DFT results

At the DFT-r2SCAN level, an H atom (neighbours Ga at 1.80 Å (which has 4 O), In at 1.84 Å (4 O); nearest O at 2.30 and 2.43 Å) at an O vacancy holding one H (charge +1; as H on metal; the missing O was bonded to 1 In and 2 Ga; nearest metals Ga at 1.6 Å, In at 2.1 Å, Ga at 2.1 Å, In at 3.5 Å and Ga at 3.7 Å) in In-Ga-O in the amorphous phase (In:Ga at. ratio 1:1) (remark: such values missed their lab check, which had only other elements; a learned potential made the glass) shows a ²H C_Q of 0.044 MHz and an electric-field-gradient (EFG) asymmetry η of 0.63.